Within GGA-PBE, a neutral vacancy on the Ni sublattice in cubic CoNi3Si8 (space group Pm-3m) (24-atom supercell, referenced to the pure elements) is found to have an E_form of 2.5 eV.

Within GGA-PBEsol, a monoclinic SrSnS2(010) slab (space group P21/c) (17.5 Å slab) is found to have an E_surf of 0.3 J/m^2.

Within revTPSS, a neutral interstitial Li atom in monoclinic Ge5Si (space group Cm) (biaxially strained by +1.5% in the (11-20) plane ({110} in cubic notation), cell of 24 atoms, germanium-rich conditions) (remark: doubtful: it includes the strain energy of another functional's geometry) is found to have an E_form of -0.1 eV.

A neutral Se-on-Sb antisite in a sheet of InSbSe3 (20-atom supercell) was studied in r²SCAN (remark: doubtful), where its work function Φ equals 4.9 eV.